Computed values

## rhombohedral SnCd2Se3 (R3m)
LDA results
volume: 27.1 Å³/atom

## LaAgPb (F-43m)
r2SCAN results
calculated density: 8.60 g cm⁻³
E_coh: 3.78 eV/atom
total density of states (TDOS) at EF: 0.082 per eV per atom